First-principles data

r2SCAN+D4 predicts that Li4AlH3O2 (space group R-3m, no. 166) has a formation energy of -1.50 eV per atom.
r2SCAN+rVV10 gives K4BeP2 (space group R-3m, no. 166) a net magnetization of 0.00 Bohr magnetons per atom.
r2SCAN predicts that LiF (space group P63/mmc) has a theoretical density of 2.60 g/cm³ and a crystal binding energy relative to isolated atoms of 4.29 eV per atom. In the lab, LiF (NaCl structure, Fm-3m) shows a cohesive energy of 4.26 eV per atom. In the lab, LiF (rock-salt, Fm-3m) shows a density of 2.6 g/cm³.
r2SCAN+rVV10 predicts that Sc2NbAlC (space group P4/mmm, no. 123) has a theoretical band-gap energy of 0.00 eV.
r2SCAN predicts that LuPaO4 (space group R-3m) has a theoretical density of 10.27 g/cm³, a formation energy ΔEcp relative to the most competing phases of 18 meV atom⁻¹ and a crystal binding energy relative to isolated atoms of 7.64 eV per atom.
r2SCAN predicts that TaBeB (space group Pnma, no. 62) has a theoretical density of 10.98 g/cm³, a formation energy ΔEcp relative to the most competing phases of 178 meV atom⁻¹, a crystal binding energy relative to isolated atoms of 6.53 eV per atom and a N(EF) of 0.09 per eV per atom.
the Wannier-Mott model (on r2SCAN's masses and permittivity) predicts that indium selenobromide (space group R3m, no. 160) has a Wannier-Mott exciton radius of 17.6 Å and an exciton binding energy in the hydrogenic Wannier model of 0.076 eV.
r2SCAN predicts that NaIrS2 (space group P-3m1, no. 164) has a formation energy of -0.86 eV per atom.